An ultrathin sheet of ferrous bromide (FeBr2) (biaxial strain ε∥ = +1%) was studied in MACE-MPA-0 (machine-learned potential), where its energy relative to the unstrained cell equals 1.089 meV/atom and its mean in-plane stress, positive in tension equals 0.411 N/m.